DFT results

Compound; Symmetry; expt.; Method; Remark; Result
Ti4S5Te3; #156; -; DFT (LDA); doubtful: it includes the strain energy of another functional's geometry; formation energy from the elements -1.20 eV/atom
Ni2AuBi; F-43m; -; DFT (LDA); -; formation energy from the elements 0.33 eV/atom
Hf2SiGeO8; #119; -; DFT-PBEsol; -; formation energy from the elements -3.01 eV/atom
TiO2; #194; TiO2 (tetragonal 4/mmm): density = 4250 kg/m³ (single crystal); DFT-PBEsol; -; "calculated density 1.827 g/cc; mean distance to the closest neighbouring atom 1.806 angstrom; a 5.903 angstrom; lattice parameter c 9.622 angstrom; average of the 4 shortest interatomic distances from the Ti site 1.806 angstrom"
ZrW2HfC4; #12; -; DFT-r2SCAN; -; V/N 11.4 Å^3/atom
Sr2Pt3AuGa4; #115; -; DFT-r2SCAN; -; formation energy from the elements -0.86 eV/atom
Sc2In3Ga2N7; #107; -; DFT-HSE06; -; calculated smallest valence-to-conduction band gap at the same k-point 1.682 eV
Sn3SiO8; #121; -; vdW-DF2; -; formation energy from the elements -1.88 eV/atom